DFT results

Ba2 Cu1 O6 W1 [No. 139], +2% biaxial strain in the (001) plane, other dimensions held
functional: GGA-PBEsol
magnetic moment: 0.09 μB per atom

Cu4 Sc1 Ti1 [No. 123]
functional: LDA
magnetic moment: 0.00 μB per atom